* a layer of atomic N on the Al-terminated RuAl(100) surface, 5.6 N atoms/nm²: BEEF-vdW on rescaled rev-vdW-DF2 geometries (remark: the same calculation in rev-vdW-DF2 missed its lab check on pure metals) mean adsorption energy per N atom (N taken from gaseous NH3 minus 3/2 H2, negative if exothermic) 0.30 eV
* layer of atomic N on the Ir(111) surface, 10.3 × 10¹⁴ N atoms/cm²: BEEF-vdW on rescaled rev-vdW-DF2 geometries (remark: the same calculation in rev-vdW-DF2 missed its lab check on pure metals; metastable, as a structure with two adatoms bonded lies lower) mean adsorption energy per N atom (N taken from gaseous NH3 minus 3/2 H2, negative if exothermic) 1.34 eV